According to RPBE//r2SCAN+rVV10, the reaction HF(g) → HF(surface, split or whole) on pristine monoclinic HfO$_2$($\bar{1}$11) slab after adding 5.3 HF per nm² as adsorbate (1.31 nm² cell) (remark: not checked against measurements; a rebuilt layer, which a real surface needn't reach) has a mean reaction energy (from zero up to this coverage) of -1.28 eV and a mean reaction energy (from 3.1 per nm² up to this coverage) of -1.13 eV.
According to r2SCAN+rVV10, the reaction HI(g) → I(surface) + 1/2 H2(g) on clean Al(110) surface after uptake of 2.2 I atoms/nm² (0.90 nm² cell) (remark: this method missed its lab check) has a mean reaction energy (from zero up to this coverage) of -1.72 eV.
According to HSE06//r2SCAN+rVV10, the reaction H(surface) + HI(g) → I(surface) + H2(g) on Si(100)-(2×1), with one H on each dimer atom, after replacing 5.1 H per nm² by I (1.18 nm² cell) (remark: r2SCAN+rVV10 missed its lab check on metals) has a mean reaction energy (from zero up to this coverage) of -0.62 eV and a mean reaction energy (from 3.4 per nm² up to this coverage) of -0.45 eV.
According to r2SCAN+rVV10, the reaction HF(g) → HF(surface, split or whole) on (0001)-oriented AlN with NH$_2$ (θ = 0.75) and NH$_3$ (θ = 0.25) preadsorbed on separate top Al atoms, plus HF adsorbed at an areal density of 8.0 × 10¹⁴ cm⁻² (1.00 nm² cell) (remark: not checked against measurements; the polar slab has an unscreened field) has a mean reaction energy (from zero up to this coverage) of -1.82 eV and a mean reaction energy (from 6.0 per nm² up to this coverage) of -1.80 eV.
According to r2SCAN+rVV10, the reaction H2O(g) → O(surface) + H2(g) on clean Cu(111) surface after uptake of 13.7 O atoms/nm² (0.66 nm² cell) (remark: this method missed its lab check; a rebuilt layer, which a real surface needn't reach) has a mean reaction energy (from zero up to this coverage) of 0.87 eV.
According to HSE06//r2SCAN+rVV10, the reaction NH2(surface) + HCl(g) → Cl(surface) + NH3(g) on NH$_2$/NH-terminated β-Si$_3$N$_4$(0001) (6.0/6.0 per nm²) after swapping 2.0 NH$_2$ per nm² for Cl (1.50 nm² cell) (remark: not checked against measurements) has a mean reaction energy (from zero up to this coverage) of -0.46 eV and a mean reaction energy (from 0.7 per nm² up to this coverage) of -0.48 eV.
At the r2SCAN+rVV10 level, the reaction OH(surface) + 1/2 Cl2(g) → Cl(surface) + 1/2 O2(g) + 1/2 H2(g) on α-cristobalite SiO2(101) with 4.9 single silanols per nm², after replacing 4.9 OH per nm² by Cl (1.63 nm² cell) (remark: not checked against measurements) shows a mean reaction energy (from zero up to this coverage) of 1.72 eV.